Computed values

Q: What does DFT (LDA) give for Cd substituting for In in InCu3O2 in Ibam (16.7% Cd)?
A: The density of states within about 0.4 eV of the Fermi level is 0.202 states/eV per atom.

Q: What does WC give for indium on the titanium site (next to 9 Pd and 5 Ti) in Ti3Pd5 in P4/mmm, #123 (with 16.7% indium)?
A: The density of states within about 0.4 eV of the Fermi level is 0.675 states/eV per atom.